Simulation summary

Ga2S2Te (I41md), neutral Li interstitial, 30-atom cell, from the pure elements; PBE; formation energy: -0.4 eV
zinc tin diphosphide (#115), neutral antisite P on the Zn sublattice, 32-atom supercell, elemental reference states; r2SCAN; formation energy: 3.8 eV
β-dimagnesium silicide, neutral Si vacancy, 24-atom cell, Mg-rich growth conditions; r2SCAN; formation energy: 1.8 eV
barium ferroniobate (#38), neutral Nb self-interstitial, 30-atom supercell, elemental reference states; PBE (remark: not the ground state); formation energy: 0.3 eV
ordered W0.5Mo0.5Ge0.5Si1.5 (#99), neutral antisite Si on the W sublattice, 24-atom supercell, elemental reference states; BLYP (remark: doubtful: it includes the strain energy of another functional's geometry); formation energy: 5.0 eV
rhombohedral Al4C3 (R-3m), neutral C-on-Al antisite (4-fold site), under -1.5% of biaxial strain in the (0001) plane, 28-atom cell, C-rich; PBEsol; formation energy: 5.2 eV
Sn2HfS5Se (#156), neutral Sn self-interstitial, 36-atom supercell, elemental reference states; r²SCAN+rVV10 (remark: doubtful: it includes the strain energy of another functional's geometry); formation energy: 0.7 eV
SnGeSSe (Pm), neutral S vacancy (next to 2 Ge and 1 Sn), 32-atom cell, from the pure elements; r²SCAN+rVV10; formation energy: 2.5 eV